DFT results

We ran transition-state theory on optB88-vdW//r2SCAN+rVV10 on bis(acetylacetonato)dioxomolybdenum adsorbed on a full inhibitor layer of (dimethylamino)trimethylsilane (bound by SiMe3(NMe2) → SiC5H14N* + ½ H2; 2.0 per nm²), less one molecule per cell, on clean W(110) (1.48 nm² cell, gas at 10 Pa) (remark: not checked against measurements; with estimated vibrations) and found that its log10 of the equilibrium fractional coverage by the intact molecule at 250 °C, ignoring reactions is 0.0.
We ran transition-state theory on optB88-vdW//r2SCAN+rVV10 on HfCl4 adsorbed on a full inhibitor layer of acetone (bound by acetone → C3H5O* + ½ H2; 4.4 per nm²), less one molecule per cell, on bare Ru(0001) (1.57 nm² cell) (remark: not checked against measurements; with estimated vibrations) and found that its Arrhenius parameter Ea of molecular desorption at 250 °C is 1.36 eV, its lg(k_des/s⁻¹), molecular desorption, T = 150 °C is 1.4, its lg(k_des/s⁻¹), molecular desorption, T = 250 °C is 4.5 and its lg(k_des/s⁻¹), molecular desorption, T = 350 °C is 6.6.
We ran optB88-vdW//r2SCAN+rVV10 on (cyclopentadienyl)tris(dimethylamido)hafnium adsorbed on β-Si3N4(0001) with 6.0 Si-H and 6.0 NH per nm² (1.50 nm² cell) (remark: not checked against measurements) and found that its E_ads of the molecule (negative = bound) is -0.93 eV.
We ran r2SCAN+rVV10 on HfCl4 adsorbed on a full inhibitor layer of (dimethylamino)trimethylsilane (bound by SiMe3(NMe2) → SiC5H14N* + ½ H2; 1.9 per nm²) on bare cubic TaN(100), distorted (1.54 nm² cell) (remark: its electronic state is in doubt; the ideal slab's distortion is peculiar to this cell) and found that its shortest Cl–Ta distance between the molecule and the surface (Cl in the molecule, Ta in the surface) is 2.57 Å, its shortest Hf–N distance between the molecule and the surface (Hf in the molecule, N in the surface) is 2.02 Å, its elevation of the precursor's Hf above the highest non-hydrogen atom of the undisturbed layer is -2.1 Å and its net Bader charge on the adsorbed molecule is -0.39 e.
We ran optB88-vdW//r2SCAN+rVV10 on the reaction Hf(MeCp)2Me2 → Hf(MeCp)2Me* + Me* (Hf(MeCp)2Me2 = dimethylbis(methylcyclopentadienyl)hafnium) on bare C54-phase TiSi2(001) (1.57 nm² cell) (remark: not checked against measurements; its electronic state is in doubt; other bonds change too; the slab has a lower form) and found that its E(adsorbed products) − E(separated reactants) is -1.89 eV.
We ran transition-state theory on optB88-vdW//r2SCAN+rVV10 on the reaction HfCp(NMe2)3 → Hf(C5H5)(NMe2)2* + NMe2* (HfCp(NMe2)3 = (cyclopentadienyl)tris(dimethylamido)hafnium) at a full inhibitor layer of (dimethylamino)dimethyl(octyl)silane (bound by SiMe2(nOct)(NMe2) → SiC12H28N* + ½ H2; 1.3 per nm²) on bare Cu(111) (1.48 nm² cell, gas at 10 Pa) (remark: not checked against measurements; an unconfirmed saddle; with estimated vibrations) and found that its common logarithm of the forward reaction rate coefficient (per second, from the adsorbed state) at 250 °C is -13.4.
When the reaction MoO2Cl2 → MoO2Cl* + Cl* at a full inhibitor layer of aniline (bound by aniline → C6H6N* + ½ H2; 4.3 per nm²) on bare NiAl(110) (0.92 nm² cell, gas at 10 Pa) is calculated with transition-state theory on optB88-vdW//r2SCAN+rVV10 (remark: not checked against measurements; from a constrained structure, not a true saddle; other bonds change too; the inhibitors move aside, over an unknown barrier; the product can fall back, so it assumes a further step that takes 1 s; the top may be a constrained point on the way into the layer; with estimated vibrations), the log10 of the net turnover frequency in s⁻¹ at 250 °C, neglecting competing reactions is -14.4, the log10 of the net turnover frequency in s⁻¹ at 400 °C, neglecting competing reactions is -14.2 and the log10 of the net turnover frequency in s⁻¹ at 550 °C, neglecting competing reactions is -14.1.
When the reaction N-H* + MoCl5 → N-MoCl4* + HCl at a full inhibitor layer of butanethiol (bound by BuSH + NH2* → C4H9S* + NH3; 3.4 per nm²), less one molecule per cell, on Si(100)-(2×1):NH2,H (one pair per dimer, NH2 confined to one side of the dimer row) (1.18 nm² cell, gas at 10 Pa) is calculated with transition-state theory on r2SCAN+rVV10 (remark: not checked against measurements; from a constrained structure, not a true saddle; the products lie above the transition state; with estimated vibrations), the log10 of the prefactor of the reaction from the adsorbed state in s⁻¹ at 400 °C is 11.7 and the common logarithm of the forward reaction rate coefficient (per second, from the adsorbed state) at 400 °C is 5.9.
We ran rev-vdW-DF2//r2SCAN+rVV10 on the reaction MoO2Cl2 → MoO2Cl* + Cl* at a full inhibitor layer of (dimethylamino)dimethyl(octyl)silane (bound by SiMe2(nOct)(NMe2) → SiC12H28N* + ½ H2; 2.6 per nm²) on clean Mo(110) (1.54 nm² cell) (remark: not checked against measurements; other bonds change too; the inhibitors move aside, over an unknown barrier) and found that its E(adsorbed products) − E(separated reactants) is -3.37 eV.
When the reaction O-H* + Hf(NO3)4 → O-Hf(NO3)3* + HNO3 at a full inhibitor layer of (dimethylamino)trimethylsilane (bound by SiMe3(NMe2) + H* → SiC3H9* + C2H7N; 2.5 per nm²), less one molecule per cell, on non-crystalline HfO2 with 6.7 surface OH groups per square nanometer (1.19 nm² cell) is calculated with ωB97M-V//r2SCAN+rVV10 (remark: not checked against measurements; one patch of a glass that a learned potential made), the reaction energy from the separated reactants to the separated products is -1.41 eV.
When the reaction Mo(CO)6 → Mo(CO)5* + CO* at a full inhibitor layer of ethanol (bound by EtOH → C2H5O* + ½ H2; 6.7 per nm²) on bare TiN(100) (1.78 nm² cell, gas at 10 Pa) is calculated with transition-state theory on optB88-vdW//r2SCAN+rVV10 (remark: not checked against measurements; from a constrained structure, not a true saddle; with estimated vibrations), the log kb (base 10, backward reaction, s⁻¹) at 250 °C is 3.5.
When the reaction N-H* + MoOCl4 → N-MoOCl3* + HCl on low-cristobalite SiO2(101) carrying 4.9 surface-bound NH2 species per nm² (1.63 nm² cell, gas at 10 Pa) is calculated with transition-state theory on HSE06-D3(BJ)//r2SCAN+rVV10 (remark: r2SCAN+rVV10 missed its lab check on sticking probabilities; the adsorbed by-product has given its proton to another atom; the slab has a lower form; the surface is metastable, as it has a lower form), the log kb (base 10, backward reaction, s⁻¹) at 250 °C is 3.3.
When the reaction O-H* + Si(nPr)Cl3 → O-Si(nPr)Cl2* + HCl (Si(nPr)Cl3 = trichloro(propyl)silane) on non-crystalline Al2O3 with 7.2 surface OH groups per square nanometer (1.11 nm² cell, gas at 10 Pa) is calculated with transition-state theory on HSE06-D3(BJ)//r2SCAN+rVV10 (remark: r2SCAN+rVV10 missed its lab check on sticking probabilities; a lower path may exist; an adduct forms first, over the path's highest saddle; one patch of a glass that a learned potential made; other bonds change too; the slab has a lower form), the log10 of the probability of reaction per gas-surface collision at 250 °C is -0.9.
When the reaction Ru(tmm)(CO)3 → Ru(tmm)(CO)2* + CO* (Ru(tmm)(CO)3 = tricarbonyl(trimethylenemethane)ruthenium) at a full inhibitor layer of 3-hexyne (bound by hexyne → C6H9* + ½ H2; 3.0 per nm²) on clean Pt(111) (1.67 nm² cell, gas at 10 Pa) is calculated with transition-state theory on rev-vdW-DF2//r2SCAN+rVV10 (remark: not checked against measurements; a higher saddle may lie on the way; a surface atom is drawn up, over an unknown barrier; an unconfirmed saddle; the inhibitors move aside, over an unknown barrier; the product can fall back, so it assumes a further step that takes 1 s; with estimated vibrations), the log10 of the net turnover frequency in s⁻¹ at 150 °C, neglecting competing reactions is -30.8, the log10 of the net turnover frequency in s⁻¹ at 250 °C, neglecting competing reactions is -27.4 and the log10 of the net turnover frequency in s⁻¹ at 350 °C, neglecting competing reactions is -25.2.
When the reaction O-H* + Ru(PhEt)(Et-chd) → O-Ru(PhEt)(Et-chd·H)* (Ru(PhEt)(Et-chd) = (1-ethyl-1,4-cyclohexadiene)(ethylbenzene)ruthenium) on amorphous WO3 with 4.1 × 10¹⁴ OH/cm² (model of W native oxide) (1.46 nm² cell, gas at 10 Pa) is calculated with transition-state theory on rev-vdW-DF2//r2SCAN+rVV10 (remark: this method missed its lab check on sticking probabilities; a higher saddle may lie on the way; a lower path may exist; an electron probably moves on adsorption; an upper limit; crowded by its periodic images; one patch of a glass that a learned potential made; the adsorbed molecule is an ion; the product can fall back, so it assumes a further step that takes 1 s; with estimated vibrations), the log10 of the net turnover frequency in s⁻¹ at 150 °C, neglecting competing reactions is -5.6, the log10 of the net turnover frequency in s⁻¹ at 250 °C, neglecting competing reactions is -4.9, the log10 of the net turnover frequency in s⁻¹ at 350 °C, neglecting competing reactions is -4.6 and the log10 of the net turnover frequency in s⁻¹ at 450 °C, neglecting competing reactions is -5.6.
When the reaction O-H* + MoO2(acac)2 → O-MoO(OH)(acac)2* (MoO2(acac)2 = bis(acetylacetonato)dioxomolybdenum) on hydroxylated m-ZrO2(-111), bridging OH coverage 4.5 nm⁻² (1.33 nm² cell) is calculated with optB88-vdW//r2SCAN+rVV10 (remark: r2SCAN+rVV10 missed its lab check on barriers; crowded by its periodic images; includes a rearrangement of the surface), the activation barrier from the adsorbed state is 1.35 eV.